First-principles data

According to MS1, cubic CoMn (Pm-3m) (+3% [001] uniaxial strain) has a V/N of 11 Å³ per atom.